Simulation summary

MnP-type PdSi, -2.4% uniaxial strain along [001] by PET-OMat-S (machine-learned potential) (remark: without LO-TO splitting) -> maximum zone-center phonon frequency (no LO-TO splitting) 371 cm-1
Mo2Co in I4/mcm, on the lattice of Ta2Co by LAK -> mean density of states in a window of roughly ±0.2 eV centred on E$_F$ 1.062 states/eV per atom